Within HSE06 hybrid DFT, Sr-Hf co-doped wurtzite GaN with 25% Sr and 25% Hf on the cation sites (0 GPa, Ga24Sr12Hf12N48 quasirandom supercell, single configuration) (remark: this method missed its lab check) is found to have a theoretical band gap (counting any defect levels) of 2.04 eV.
An O atom (neighbours Zn at 1.83 Å (which has 4 O), Zn at 1.91 Å (4 O), Zn at 1.92 Å (4 O)) in amorphous In-Ga-Zn-O (In:Ga:Zn = 1:1:2) (undefected host, quenched structure no. 1, broadening width 1 eV, energies corrected to reproduce the experimental peak in ZnO) was studied in r2SCAN with a full core hole (remark: not checked against measurements; a learned potential made the glass), where its peak cross-section of the O K-edge absorption (1st of 4 peaks) equals 0.78 Mb, its peak cross-section of the O K-edge absorption (2nd of 4 peaks) equals 0.92 Mb, its peak cross-section of the O K-edge absorption (3rd of 4 peaks) equals 0.76 Mb and its peak cross-section of the O K-edge absorption (4th of 4 peaks) equals 0.48 Mb.
Within r2SCAN meta-GGA, an O atom (bonded to 3 Zn; 3.82 Å from the defect) at an O vacancy holding two H (charge 0; as two H on metals; the missing O was bonded to 2 Ga and 1 Zn; nearest metals Ga at 1.7 Å, Zn at 1.9 Å, Ga at 2.9 Å, Zn at 3.4 Å and Zn at 3.6 Å) in a-Ga-Zn-O (cation ratio Ga:Zn = 1:5) (remark: not checked against measurements; a learned potential made the glass; includes a lasting rearrangement of the glass; with the core hole its sign may differ) is found to have an initial-state O 1s binding-energy shift (relative to its element's mean in the defect-free film) of -0.95 eV and an initial-state O 1s binding-energy shift (relative to the same atom without the defect) of -0.59 eV.
gaseous SiCl3CH2CHCH2 (10 Pa diluted in 100 Pa N2) was studied in unimolecular rate theory on PBE0-D3(BJ) (remark: the same calculation in ωB97M-V missed its lab check on main-group rates; faster routes may be missing), where its log10 of an upper bound on the total one-step unimolecular decomposition rate in s⁻¹ (100 °C) equals -23.7, its log10 of an upper bound on the total one-step unimolecular decomposition rate in s⁻¹ (200 °C) equals -14.7, its log10 of an upper bound on the total one-step unimolecular decomposition rate in s⁻¹ (300 °C) equals -8.8, its log10 of an upper bound on the total one-step unimolecular decomposition rate in s⁻¹ (400 °C) equals -4.7 and its temperature at which an upper bound on the total one-step unimolecular decomposition rate reaches 0.01 s⁻¹ equals 485 °C.
Heusler AlCu2Ti was studied in PBEsol + Boltzmann transport with electron-phonon scattering (remark: the same calculation in r2SCAN missed its lab check), where its phonon-limited resistivity at 295 K equals 16.2 μΩ cm and its electron mean free path at 295 K, as ρλ over the phonon-limited resistivity equals 6.99 nm.
A Zn atom (bonded to 4 O; 3.12 Å from the defect) at an O vacancy (charge +2; the missing O was bonded to 1 In and 3 Zn; nearest metals Zn at 1.7 Å, In at 2.0 Å, Zn at 2.6 Å, Zn at 3.1 Å and Zn at 3.2 Å) in a-In-Zn-O (cation ratio In:Zn = 1:3) was studied in LAK on r2SCAN geometries (remark: such values missed their lab check; a learned potential made the glass), where its quadrupole coupling C_Q of ⁶⁷Zn equals -17.9 MHz.
Within DFT-LDA, a Janus WSSe homobilayer with atomic sequence S-W-Se-Se-W-S and stacking sequence AbA BcB from bottom to top (sites labeled bottom to top, uppercase for anions, external vertical field D/ε0, upward taken as positive, frozen geometry, potential in the vacuum above minus that below, external linear potential removed) (remark: not checked against measurements) is found to have an electrostatic potential step at -2 V/nm of -2202.2 mV, an electrostatic potential step at -1 V/nm of -1125.6 mV, an electrostatic potential step at -0.4 V/nm of -479.8 mV, an electrostatic potential step at 0 V/nm of -49.0 mV, an electrostatic potential step at 0.4 V/nm of 381.6 mV and an electrostatic potential step at 1 V/nm of 1027.3 mV.
Within B2GP-PLYP-D3(BJ)//ωB97X-D3(BJ), the gas-phase ion-pair formation e⁻ + Fe(C4H6)(CO)2 → Fe(CO)2⁻ + 1,3-C4H6⁺ + e⁻ (ligand: butadiene) (remark: not checked against measurements; a ground state's spin is unsure; spin-contaminated) is found to have a thermochemical threshold energy at 0 K of 10.15 eV.
Within scalar-relativistic r2SCAN, a two-atom system of uncharged Ag and Os in free space (lowest-energy electronic state found) is found to have an energy of the next electron configuration found above the lowest (0.45 Å apart) of 0.17 eV, an energy of the next electron configuration found above the lowest (0.5 Å apart) of 0.50 eV, an energy of the next electron configuration found above the lowest (0.6 Å apart) of 0.53 eV, an energy of the next electron configuration found above the lowest (0.7 Å apart) of 0.11 eV, an energy of the next electron configuration found above the lowest (0.8 Å apart) of 0.51 eV and an energy of the next electron configuration found above the lowest (0.9 Å apart) of 0.87 eV.
wurtzite GaN with Sr on 8.33% of the cation sites and Si on 8.33% of the cation sites (stress-free, one quasi-random Ga40Sr4Si4N48 cell, single domain) was studied in r2SCAN meta-GGA (remark: not checked against measurements), where its piezoelectric constant e33 equals 0.88 C/m², its piezoelectric constant e31 equals -0.29 C/m², its piezoelectric constant e15 equals -0.32 C/m² and its piezoelectric constant e31,f of a clamped film equals -0.57 C/m².
Within r2SCAN-D4//ωB97X-D3(BJ), the gas-phase electron-impact dissociative ionization RuOI2 + e⁻ → I⁺ + RuOI + 2e⁻ (remark: not checked against measurements; includes a large, rough spin-orbit shift; a ground state's spin is unsure) is found to have a thermochemical threshold energy at 0 K of 12.93 eV.
Within r2SCAN on r2SCAN+rVV10 geometries, a surface Al atom (bonded to 3 N, and to N of the adsorbate; 0.1 Å below the adsorbate-free surface's top heavy atom) beside reacted SiMe3(NMe2) (split into C4H12NSi (on Al and N) and CH3 (on Al)) on clean AlN(10-10) surface (coverage = 1.08/nm2) (remark: other products may be lower) is found to have a Bader charge of Al (ground state) of 2.39 e and a Bader charge of Al (with the core hole, counting its charge) of 2.69 e.
Within PBE0-D3(BJ)/SMD//B3LYP-D4, the aqueous cleavage of the Ge-Ge bond of GeH2(GeH3)-GeH3 (a cluster model of germanium) by acid hydrolysis with H3O⁺ (explicit solvation by 3 extra waters, 1 molar etchant, direct channel, not via an adduct) (remark: this method missed its lab check; the change with temperature is unreliable; ωB97M-V's barriers for Ge and SiGe are far above those from measured etch rates) is found to have a log10 of the Eyring rate per bond in s⁻¹ (80 °C, 1 mol/L of etchant) of -16.8 and a log10 of the Eyring rate per bond in s⁻¹ (160 °C, 1 mol/L of etchant) of -13.0.
the gas-phase dissociative ionization e⁻ + SiCpMe2 → SiCpMe⁺ + CH3 + 2 e⁻ was studied in PBE0-D3(BJ)//ωB97X-D3(BJ) (remark: not checked against measurements), where its thermochemical threshold energy at 0 K equals 9.15 eV.
Within harmonic transition-state theory on r2SCAN+rVV10//rev-vdW-DF2, SiBr3Cl(ads) → SiBr3(ads) + Cl(ads) on Si-terminated Mo3Si(110) (remark: the same calculation in rev-vdW-DF2 missed its lab check on barriers; DFT didn't follow the whole path) is found to have a log10 of the forward rate constant in s⁻¹ (200 °C) of 9.3, a log10 of the forward rate constant in s⁻¹ (300 °C) of 9.9, a log10 of the forward rate constant in s⁻¹ (400 °C) of 10.2, a log10 of the backward rate constant in s⁻¹ (300 °C, per site at unit coverages) of -1.3 and a log10 of the reaction probability per collision from the gas (300 °C) of -1.7.
Within rev-vdW-DF2//r2SCAN+rVV10, the reaction SiH2Cl2(g) → SiHCl2* + H* (dissociative adsorption; SiHCl2 goes to the C atom and H to the Si atom) at two bonded surface atoms (bare Si and bare C) on 4H-SiC(11-20) with H on all other sites (1.07 nm² surface cell) (remark: r2SCAN+rVV10 missed its lab check on barriers) is found to have an activation barrier (from the adsorbed state) of 0.14 eV, a transition-state energy (relative to the separated reactants) of -0.32 eV, a reverse barrier of 2.00 eV and an overall barrier (largest rise from any state to a later one) of 0.14 eV.